DFT results

Crystal  Symmetry  System  Theory  Relaxation volume of one N interstitial [Å^3]  Difference in total cell magnetic moment (with minus without one interstitial N atom) [μ_B]
Sr7Nb6O21  R-3  interstitial N  r²SCAN  1.2  0.00
NbGe  P2₁3  Nᵢ  r²SCAN  9.5  0.00
Y₄C₇  P2₁/c  Nᵢ  r²SCAN  5.4  0.00
Sc₂Tc₃Si₄  P2₁/c  Nᵢ  r²SCAN  8.7  0.00
La₂MgRuO₆  R-3  Nᵢ  r²SCAN  13.1  -1
Lu2Ru2O7  Fd-3m  interstitial N  r²SCAN  10.9  1.05
CaNbB₄  P6/mmm  Nᵢ  r²SCAN  10.4  0.00
Zr₂TaC₃  I4/mmm  Nᵢ  r²SCAN  11.4  0.00
Hf2Al3C4  P63/mmc  interstitial N  r²SCAN  9.8  0.00
CuGe₁₂Si₁₆P₃  P1  Nᵢ  r²SCAN  4.0  0.00
thortveitite-type Sc₂Ge₂O₇  -  Nᵢ  r²SCAN  1.7  1
Ni2Sn  P63/mmc  interstitial N  r²SCAN  16.6  0.00
full-Heusler LiIrGa₂  -  Nᵢ  r²SCAN  10.5  0.00
LaMg6Ga2  P4/mmm  interstitial N  r²SCAN  -4.1  0.00